First-principles data

DFT-PBEsol run on CuAlSSe in Cc, (010) surface, 15.3 Å film finished: E_surf = 0.5 J/m^2
mBEEF run on Li3NbO4 (lithium orthoniobate) in Pmn2_1, (110)-oriented surface, slab thickness = 8.5 Å (remark: doubtful: it includes the strain energy of another functional's geometry) finished: E_surf = 0.5 J/m^2
r2SCAN+SOC run on Sc6ZrS8 in Fm-3m, neutral S vacancy (5-fold site), 30-atom cell finished: N(E) within ~0.4 eV of E_F = 0.476 states/eV per atom
DFT (LDA) run on SrCaPtAu in F-43m finished: elastic stiffness c44 = 35.59 GPa, Poisson's ratio (Hill) = 0.312, longitudinal wave speed c_L in a polycrystal = 3.457 km/s, polycrystalline shear wave velocity = 1.807 km/s, θ_D from the mean sound velocity = 213.3 K
DFT-PBEsol run on Hg8SeS3Te4 in C2 finished: energy of mixing ΔE_mix (reference states: Hg2SeTe and Hg2STe, both in space group I-42d) = 0.984 meV per atom
DFT-PBEsol run on NaC (sodium carbide) in Immm, (010)-oriented surface, slab thickness = 10.8 Å finished: E_surf = 0.5 J/m^2
DFT-PBEsol run on θ-alumina in C2/m, Ge_{Al} center (4-fold site), site fraction 1/24 finished: lattice parameter along the a axis = 11.83 angstrom, length of lattice vector b = 2.920 angstrom, lattice constant c = 5.694 angstrom, average bond length at the dopant site (4 nearest neighbors) = 1.886 angstrom, ΔV_atom/V_atom = 1.057 %
PET-OMat-S (machine-learned potential) run on MgLa2N2 in I4/mmm, (110)-oriented surface, slab thickness = 10.6 Å finished: E_surf = 0.6 J/m^2
r2SCAN+SOC run on Ti5WGe2Si2 in Cmmm, (010)-oriented surface, slab thickness = 6.5 Å (remark: doubtful: it includes the strain energy of another functional's geometry) finished: E_surf = 1.4 J/m^2
hybrid DFT (HSE06) run on Y8GeAs4S3 in R-3m, Sn_{As} center (site 2 of 2), site fraction 1/8 finished: substitution energy E_sub = 2.6 eV
DFT (r2SCAN) run on Ti2Nb2CN3 in P4mm, S substituting for N (site 3 of 3), 1 in 12 finished: N(E) within ~0.4 eV of E_F = 0.413 states/eV per atom
DFT (r2SCAN) run on BaSrAl4O8 in Imm2, neutral O vacancy (site 2 of 3), 28-atom cell, from the pure elements finished: defect formation energy = 6.4 eV
PET-OMat-S+D3(BJ) (machine-learned potential) run on Zn7Se6Te in Imm2, Cu_{i}^0 center, 28-atom simulation cell, with respect to the elemental phases finished: defect formation energy = 1.9 eV
DFT (r2SCAN) run on ZrSnS2Se2 in Cc, V_{Se}^0 center (next to 2 Sn and 1 Zr), 24 atoms/cell finished: average nearest-neighbor outward relaxation at the defect site = 0.148 angstrom, maximum change in position of a host atom = 0.394 angstrom
DFT (r2SCAN) run on Ni4Ag5 in I4/mmm finished: N(E) within ~0.4 eV of E_F = 0.660 states/eV per atom, spin polarization near the Fermi level = -51.93 %, highest spin magnetic moment among all atomic sites = 0.646 μB
hybrid DFT (HSE06) run on MgZr2In in P4/mmm, Sn_{In} center, site fraction 1/8 finished: N(E) within ~0.4 eV of E_F = 0.667 states/eV per atom